Q: What does DD-r²SCAN give for the H_i-O_C complex in 4H-SiC (cubic-like C lattice site (k), N↑ − N↓ = 1 at charge 0 and 0 at charge -1 (moments in μB), local-minimum but not lowest-energy structure at charge 0) (remark: one vibration describes it poorly; from an extrapolated curve; such barriers missed their lab check, and real ones can be far lower)?
A: The electron capture barrier from Marcus theory (initial charge state 0) is 0.18 eV and the Marcus barrier for hole capture in charge state -1 is 0.66 eV.